Calculated properties

- monoclinic SbCl5 [P21/c], under 4 GPa pressure: rVV10 (remark: doubtful: two programs disagree under rVV10) hole effective mass (harmonic mean over directions) 2.488 m₀
- rhombohedral Hf4Y3LaO14 [R-3m], (0001) in-plane biaxial strain of -1.5%: vdW-DF2 (remark: doubtful) hole effective mass (harmonic mean over directions) 0.800 m₀